Compound; System; Theory; Remark; Mean length of the stretching bonds [Å]
a-InGaZnO₄ with 6.9 surface OH sites per nm²; "band of the symmetric Si-Cl stretch of Cl bonded to Si (mixed with the skeletal bend at Si bonded to two Cl, O and Si; Si-Si stretch of Si bonded to three Cl and Si; the 3rd highest in wavenumber of 3 such; one mode per cell) at the reacting site after the step O-H* + Si2Cl6 → O-Si(SiCl3)Cl2* + HCl (SiCl3 = trichlorosilyl), lateral cell size 1.2 nm²"; DFT-PBEsol; "one small patch, and a learned potential made the glass; the product may have lower forms"; 2.060